Simulation summary

formula; space group; method; density of states within about 0.2 eV of the Fermi level [states/eV per atom]
orthorhombic YNi4Ga; #65; r2SCAN meta-GGA; 0.552